Calculated properties

CuY3SiS7 [P63] / r²SCAN+rVV10 (remark: doubtful: it includes the strain energy of another functional's geometry) / E_f -1.88 eV atom⁻¹
TiHf5CN5 [Pm] / HISS / electronic density of states near the Fermi level (within about 0.4 eV) 0.250 states/eV per atom
TiHf6C5N2 [Cm], neutral C vacancy (site 1 of 5), supercell of 42 atoms / DFT (r2SCAN) (remark: doubtful: the average over energy may be far from the value at the Fermi level itself, and can even change the other way) / electronic density of states near the Fermi level (within about 0.4 eV) 0.188 states/eV per atom
thortveitite-type Sc2Ge2O7 [C2/m], Pb incorporated on the Sc sublattice, 1 out of 6 / DFT (PBEsol) / substitution energy E_sub 6.98 eV